{"formula": "adsorbate-free Al (111) facet", "case": "C atom (bonded to 3 H and N; one of 2 alike) of intact adsorbed SiMe3(NMe2), at a coverage of 0.91/nm²", "xc": "RPBE ΔSCF on r²SCAN+rVV10 geometries", "remark": "not checked against measurements; the hole is probably overscreened in this small cell", "shift in carbon 1s binding energy, after adding the work function of the surface without adsorbate, from that of C bonded to 3 H and one N in N,N-dimethyltrimethylsilylamine vapour [eV]": -0.74}
{"formula": "adsorbate-free W (110) facet", "case": "C atom (in C4F3; bonded to 2 C, and to 3 W of the surface) of reacted hexafluorobutadiene (split into 3 × F (on W) and C4F3 (on W)), at a coverage of 0.88/nm²", "xc": "r²SCAN ΔSCF on r²SCAN+rVV10 geometries", "remark": "not checked against measurements; other products may be lower", "core-level C 1s binding-energy shift (relative to C bonded to 2 C and F in gaseous C4F6, after adding the adsorbate-free surface's work function) [eV]": -5.13, "initial-state part of the C 1s shift (relative to C bonded to 2 C and F in gaseous C4F6, after adding the adsorbate-free surface's work function) [eV]": -1.40, "final-state (screening) part of the C 1s shift (relative to C bonded to 2 C and F in gaseous C4F6, after adding the adsorbate-free surface's work function) [eV]": -3.73}